Relaxed structures from a DFT study of the aqueous cleavage of the Si-O bond of SiF3-OSi(OH)2F (a cluster model of SiO2) by HF2⁻; 3 further explicit waters

They can include metastable forms and fragments. Learned potentials proposed many of the starting structures.

An intermediate (6 F, 9 H, 6 O and 2 Si atoms, charge -1, singlet), relaxed in B3LYP-D4 in a continuum of water:
23
pbc="F F F"
O 2.301 -0.749 1.606
Si 1.129 -1.536 0.776
O 0.004 -2.049 1.831
F 1.807 -2.887 0.195
O 0.502 -0.691 -0.419
Si 1.043 0.423 -1.619
F 1.325 -0.748 -2.787
F 2.643 0.338 -1.041
F 1.478 1.682 -2.656
F -2.32 -0.717 1.394
F -0.594 0.611 -2.132
O -2.562 -0.685 -0.956
O 0.735 1.819 -0.345
O -0.824 1.559 1.718
H 2.876 -0.203 1.043
H -0.881 -1.628 1.767
H -1.8 -0.206 -1.378
H -3.365 -0.203 -1.215
H -2.443 -0.695 0.314
H 0.532 2.685 -0.732
H 0.107 1.67 0.437
H -0.288 1.441 2.518
H -1.405 0.769 1.68

An intermediate (6 F, 9 H, 6 O and 2 Si atoms, charge -1, singlet), relaxed in B3LYP-D4 in a continuum of water:
23
pbc="F F F"
O -0.985 -3.369 -1.009
Si -1.648 -1.906 -1.265
O -0.801 -0.974 -2.308
F -3.053 -2.26 -1.957
O -1.959 -1.046 0.055
Si -1.121 -0.663 1.452
F 0.3 -1.386 0.809
F -2.5 0.031 2.124
F -1.105 -1.783 2.648
F -1.123 2.961 2.418
F 3.157 3.359 0.984
O 2.11 1.187 0.461
O -0.316 0.79 1.631
O 0.927 1.188 -1.897
H -0.17 -3.395 -0.484
H -0.55 -1.338 -3.172
H -0.818 2.067 2.102
H 0.605 0.851 1.277
H 2.746 2.484 0.766
H 1.735 1.157 -0.47
H 2.739 0.451 0.525
H 0.323 0.421 -2.013
H 1.505 1.175 -2.675
